crystal & space group & system & functional & surface energy [J/m2] \\
\hline
BaMg4Si2 & Cmmm & (131) surface & r2SCAN meta-GGA & 0.77 \\